crystal; space group; method; result
orthorhombic AuLu2; Pnma, no. 62; DFT-r2SCAN; "PDOS(EF) of lutetium 5d orbitals per eV per atom of Lu 0.61; PDOS(EF) of lutetium 4f orbitals per eV per atom of Lu 0.002; PDOS(EF) of gold 5d orbitals per eV per atom of Au 0.051"
trigonal IrAlPtO6; P-31c, no. 163; DFT-r2SCAN; "size of the spin moment per iridium atom with spin-orbit interaction included 0.52 μB; total spin moment (SOC included) 1.54 μB per formula unit"
Mg8CuGa2; C2/m; DFT-r2SCAN; "mean Bader charge on magnesium atoms 1.36 e; mean Bader charge on copper atoms -4.01 e; mean Bader charge on gallium atoms -3.44 e"
cubic CoV; Pm-3m, no. 221; DFT-r2SCAN; "second-order elastic constant C11 322 GPa; second-order elastic constant C12 155 GPa; second-order elastic constant C44 122 GPa"